* rhombohedral Pb3As2Te2S4 (R-3m, no. 166): r2SCAN+rVV10 hole eff. mass (ab plane) 0.38 m_e, hole effective mass along the c axis 0.29 m_e
* tetragonal Ba3PbF8 (I4/mmm, no. 139): DFT (r2SCAN) hole eff. mass (ab plane) 3.1 m_e
* LiSc(CO3)2 (R-3): DFT (r2SCAN) hole eff. mass (ab plane) 2.0 m_e, hole effective mass along the c axis 9.5 m_e
* orthorhombic Y2(CO3)2(C2O4)·2H2O (Cmcm, no. 63): r2SCAN+rVV10 hole effective mass along [010] 3.4 m_e, hole effective mass along the c axis 3.4 m_e
* rhombohedral Ca3ZnMnO6 (R-3c, no. 167): r2SCAN+U hole eff. mass (ab plane) 6.4 m_e, hole effective mass along the c axis 2.2 m_e
* rhombohedral TiTa3O6 (R-3, no. 148): r2SCAN+U hole eff. mass (ab plane) 2.0 m_e, hole effective mass along the c axis 28 m_e
* orthorhombic RaPb4Se5 (Immm, no. 71): r2SCAN+rVV10 hole effective mass along [010] 0.25 m_e, hole effective mass along the c axis 0.37 m_e, hole effective mass along the a axis 0.46 m_e
* trigonal Th2AmO6 (P-3m1, no. 164): DFT (r2SCAN) hole eff. mass (ab plane) 2.4 m_e
* Na2CeP2 (P-3m1): DFT (r2SCAN) hole eff. mass (ab plane) 1.6 m_e, hole effective mass along the c axis 2.4 m_e
* rhombohedral GaI2 (R3c, no. 161): r2SCAN+rVV10 hole eff. mass (ab plane) 6.7 m_e, hole effective mass along the c axis 1.4 m_e
* Tl2HgAuCl6 (C2/m): r2SCAN+rVV10 hole mass 4° off the c-axis 3.4 m_e, hole effective mass along [010] 11 m_e, hole effective mass m_h* at 4° from the (100) normal 33 m_e
* monoclinic Cs4AuBr2Cl (P2/m, no. 10): r2SCAN+rVV10 hole effective mass along [010] 2.2 m_e, hole mass along an axis tilted 2° from [10−1] 5.1 m_e, hole mass along an axis tilted 2° from [101] 13 m_e
* C32H28Cl4CuN6O2 (P-1): r2SCAN+rVV10 hole mass along an axis tilted 13° from [110] 7.5 m_e, hole mass along an axis tilted 22° from [1−10] 12 m_e
* MgZnO2 (P3m1): DFT (r2SCAN) hole eff. mass (ab plane) 1.3 m_e, hole effective mass along the c axis 23 m_e
* RbBiSnS3 (P21/m): r2SCAN+rVV10 hole mass 3° off the c-axis 0.77 m_e, hole effective mass along [010] 1.5 m_e, hole effective mass m_h* at 3° from the (100) normal 15 m_e
* K2TlUCl6 (C2/m): r2SCAN+U hole effective mass along [010] 27 m_e, hole mass 2° off the c-axis 31 m_e
* monoclinic Tl5IF4 (C2/m, no. 12): r2SCAN+rVV10 hole effective mass along [010] 0.36 m_e
* monoclinic Ca4CeN4 (C2/m, no. 12): DFT (r2SCAN) hole effective mass along [010] 0.69 m_e, hole mass along an axis tilted 4° from [10−1] 3.0 m_e, m_h at 21° to the (001) plane normal 6.9 m_e
* monoclinic HgIn2SnBr4 (C2/m, no. 12): r2SCAN+rVV10 hole effective mass along [010] 0.26 m_e, hole mass along an axis tilted 14° from [10−1] 0.60 m_e, hole mass along an axis tilted 6° from [101] 2.8 m_e
* triclinic C12H11FeNO5S (P-1, no. 2): r2SCAN+rVV10 hole mass along an axis tilted 17° from [1−10] 12 m_e, hole mass along an axis tilted 12° from [11−1] 38 m_e
* Rb2CuHCl6 (I4/mmm): r2SCAN+rVV10 hole eff. mass (ab plane) 2.2 m_e, hole effective mass along the c axis 1.8 m_e
* rhombohedral MgSb2Te4 (R-3m, no. 166): r2SCAN+rVV10 hole eff. mass (ab plane) 0.46 m_e, hole effective mass along the c axis 0.41 m_e
* KAgPuS3 (P21/m): r2SCAN+rVV10 hole effective mass along [010] 0.66 m_e
* tetragonal CaMg3GeN4 (I4_1/a, no. 88): DFT (r2SCAN) hole eff. mass (ab plane) 4.4 m_e, hole effective mass along the c axis 7.0 m_e